Computed values

6H-BaTcO3 (P63/mmc) | hybrid DFT (HSE06) | computed bandgap energy 2.9 eV
Na4CdO3 (Imm2) | GW (G₀W₀@HSE06) | computed bandgap energy 3.9 eV
monoclinic Pr2Cd6O8(O2) (C2/m) | DFT (r2SCAN) (remark: 4f levels left out) | computed bandgap energy 0.4 eV
triclinic Pt2MoO7 (P-1) | hybrid DFT (HSE06) | computed bandgap energy 1.6 eV
monoclinic PdHfO4 (P21/c) | DFT (r2SCAN) | computed bandgap energy 0.7 eV
monoclinic Al(NO3)2F (P21/c) | r²SCAN+rVV10 | computed bandgap energy 4.1 eV
orthorhombic SrC2 (Pmna) | DFT (r2SCAN) | computed bandgap energy 1.6 eV
orthorhombic CuCoIn2Se5 (Cmcm) | r²SCAN+rVV10 | computed bandgap energy 0.0 eV
triclinic TiTaBi2 (P-1) | r²SCAN+rVV10 | computed bandgap energy 0.0 eV
monoclinic Rb2ZnSb2Te5 (C2/m) | HSEsol | computed bandgap energy 0.9 eV
LiZn2ScS4 (Pmn21) | r²SCAN+rVV10 | computed bandgap energy 3.0 eV
monoclinic K12BiInSn4O18 (Cm), start: HSE06 | GW (G₀W₀@HSE06) | computed bandgap energy 4.3 eV
trigonal Cs2Au2Bi (P-3m1) | r²SCANh | computed bandgap energy 1.9 eV
B8 FeO | r²SCAN+rVV10 | computed bandgap energy 0.9 eV
rhombohedral MgTe (R-3m) | an optimally tuned hybrid with spin-orbit coupling | computed bandgap energy 3.2 eV [measured: MgTe (phase not stated): band gap = 3.49 eV]
CdI2-type SiS2 (P-3m1) | hybrid DFT (HSE06) | computed bandgap energy 2.2 eV